Calculated properties

Q: What does AM05 give for a neutral interstitial C atom (Cᵢ) in rhombohedral lanthanum zirconium nitride (LaZrN₂) [R3̄m, no. 166] (28-atom supercell, referenced to the pure elements) (remark: doubtful: it includes the strain energy of another functional's geometry)?
A: The formation energy is 3.37 eV.

Q: What does GGA-PBEsol give for a (110)-cut slab of intermetallic CaCuBi (~9 Å thick)?
A: The average DOS within approximately ±0.2 eV of the Fermi level is 0.135 states/eV per atom.

Task: estimate the GGA-PBEsol result for Al-site Zn (ZnAl) in hexagonal intermetallic TiNi₂Al [P6₃/mmc, no. 194] (site fraction 1/8).
Answer: average DOS within approximately ±0.4 eV of the Fermi level 0.695 states/eV per atom

Task: estimate the HSE06 result for a (110)-cut slab of intermetallic CaMgAuIn (ca. 12 Å thick, in the ordered crystal's own setting).
Answer: theoretical bandgap 0.00 eV